With HSE06, we obtain for monoclinic Tl3RhO3 in P21/m a computed direct gap Eg^dir of 0.89 eV, a computed electronic band gap Eg with SOC included of 0.45 eV and a computed Eg^dir (with SOC) of 0.85 eV.